Calculated properties

WC [No. 187], WC-type phase, compressed in the [2-1-10] direction under uniaxial stress conditions
functional: r2SCAN
[0001] lateral strain at a longitudinal compressive strain of 0.8%: 0.1 %
[0001] lateral strain at a longitudinal compressive strain of 2%: 0.2 %
[0001] lateral strain at a longitudinal compressive strain of 4%: 0.5 %
[0001] lateral strain at a longitudinal compressive strain of 6%: 0.8 %
[0001] lateral strain at a longitudinal compressive strain of 8%: 1.1 %
[0001] lateral strain at a longitudinal compressive strain of 10%: 1.5 %

ZnS [No. 186], WZ, [10-10] tension, other σ_ij = 0
functional: r2SCAN
lateral strain normal to both the tensile axis and [-12-10] at 15% elongation: -3.4 %
lateral strain normal to both the tensile axis and [-12-10] at 15.4% elongation: -3.4 %
lateral strain normal to both the tensile axis and [-12-10] at 15.8% elongation: -3.5 %
lateral strain normal to both the tensile axis and [-12-10] at 17.5% elongation: -3.7 %
lateral strain normal to both the tensile axis and [-12-10] at 20% elongation: -2.6 %

RuAl [No. 221], [210] tensile deformation with full transverse and shear relaxation
functional: r2SCAN
lateral strain ε_lat parallel to [001] at 15% axial extension: -3.7 %

Co [P63/mmc], under a constant hydrostatic pressure of 8 GPa, in tension along [0001], other stresses relaxed, stress and strain counted from the hydrostatic state
functional: PBEsol
remark: past the first instability in PBEsol
lateral strain ε_lat parallel to [2-1-10] at 27.5% axial extension: -3.5 %
lateral strain ε_lat parallel to [2-1-10] at 30% axial extension: -3.7 %
lateral strain ε_lat parallel to [2-1-10] at 32.5% axial extension: -3.9 %
lateral strain ε_lat parallel to [2-1-10] at 35% axial extension: -4.0 %
lateral strain ε_lat parallel to [2-1-10] at 37.5% axial extension: -4.1 %